Simulation summary

Calculations on In5CuAu4 in No. 156 with PET-OMat-S (machine-learned potential) yield an elastic constant C44 of 8.81 GPa and a Hill-averaged Poisson ratio of 0.433. With PET-OMat-S (machine-learned potential), we obtain for InFe6Ge in No. 123 an elastic constant C44 of 95.37 GPa, a Hill-averaged Poisson ratio of 0.311, a v_L (polycrystal) of 4.860 km/s, a transverse acoustic velocity v_T in polycrystalline form of 2.547 km/s and a Debye temperature from elastic wave velocities of 361.4 K. With PET-OMat-S (machine-learned potential), we obtain for Pt2CoPd in No. 123 an elastic constant C44 of 91.86 GPa, a Hill-averaged Poisson ratio of 0.332, a v_L (polycrystal) of 4.309 km/s, a transverse acoustic velocity v_T in polycrystalline form of 2.160 km/s and a Debye temperature from elastic wave velocities of 295.6 K. With MACE-MPA-0 (machine-learned potential), we obtain for In3Ni4Ti in No. 139 an elastic constant C44 of 55.72 GPa, a Hill-averaged Poisson ratio of 0.355, a v_L (polycrystal) of 4.531 km/s, a transverse acoustic velocity v_T in polycrystalline form of 2.150 km/s and a Debye temperature from elastic wave velocities of 291.6 K. With PET-OMat-S (machine-learned potential), we obtain for CoPt in P-3m1 an elastic constant C44 of 47.44 GPa, a Hill-averaged Poisson ratio of 0.338, a v_L (polycrystal) of 4.507 km/s, a transverse acoustic velocity v_T in polycrystalline form of 2.230 km/s and a Debye temperature from elastic wave velocities of 312.2 K. Calculations on AgInSe2 (silver indium selenide) in No. 166 with r2SCAN yield an elastic constant C44 of -32.14 GPa. With PET-OMat-S (machine-learned potential), we obtain for SnCo4 in No. 166 an elastic constant C44 of 59.45 GPa, a Hill-averaged Poisson ratio of 0.385, a v_L (polycrystal) of 4.547 km/s, a transverse acoustic velocity v_T in polycrystalline form of 1.966 km/s and a Debye temperature from elastic wave velocities of 278.2 K. With PET-OMat-S (machine-learned potential), we obtain for Nb2IrGa3 in R-3m an elastic constant C44 of 88.35 GPa, a Hill-averaged Poisson ratio of 0.293, a v_L (polycrystal) of 5.098 km/s, a transverse acoustic velocity v_T in polycrystalline form of 2.757 km/s and a Debye temperature from elastic wave velocities of 364.6 K.